compound	symmetry	method	maximum spin magnetic moment on a single atom [μB]
KEuAu₂Al₂	Cm	GGA-PBE	6.772
MgCuO₃	R3̄	GGA-PBE	0.424